Computed values

initially clean (110) surface of RuO$_2$ after 0.9 O per nm² have each been replaced by 2 Cl, removal of one surface atom as RuCl(g), simulation cell with a 1.18 nm² cross-section parallel to the surface / rev-vdW-DF2//r2SCAN+rVV10 (remark: not checked against measurements; an upper bound; its electronic state is in doubt; r2SCAN+rVV10's magnetism here may be an artefact) / removal energy at the easiest site found, with any ligands taken from the surface: 7.57 eV